| crystal | space group | functional | remark | formation energy per atom [eV atom⁻¹] |
|---|---|---|---|---|
| ScZn₂SbO₆ | R3 | RPA@r2SCAN | doubtful: it includes the strain energy of another functional's geometry | -2.24 |
| SnSeTe | P1 | r2SCAN+D3(BJ) | doubtful: it includes the strain energy of another functional's geometry | -0.22 |
| HfVO₄ | P4̄2₁m | DFT-PBEsol | - | -2.88 |
| Cd2SiTe4 | I-42m | DFT-PBEsol | - | -0.21 |
| CsTiI₃ | P6₃/mmc | DFT (LDA) | doubtful: it includes the strain energy of another functional's geometry | -1.54 |
| MgGeF₆ | P3̄1c | DFT-HSE06 | doubtful: it includes the strain energy of another functional's geometry | -3.01 |
| Rb₂MgIBr₃ | Immm | DFT-HSE06 | - | -1.72 |
| BiSbS₃ | C2/m | rev-vdW-DF2 | - | -0.39 |
| Ru₆Ga₅Sn | Cmmm | DFT-PBEsol | - | -0.26 |
| SrCd₂YTe₄ | P2/m | MACE-MPA-0 (machine-learned potential) | - | -0.94 |
| Ti₃Co₂RuSi₃ | Amm2 | MS2 | doubtful: it includes the strain energy of another functional's geometry | -0.72 |
| TaMo₂CN₂ | P3m1 | PET-OMat-S (machine-learned potential) | - | -0.55 |